Computed values

Calculations on fluorite TiO2 in Fm-3m with PET-OMAD-S (machine-learned potential) yield an energy relative to the rutile phase of 233.4 meV/atom.
With rigid-ion Morse (force field), we obtain for GeO2 in P-3m1 (remark: doubtful: it includes the strain energy of another functional's geometry) an energy relative to the rutile phase of 649.3 meV/atom.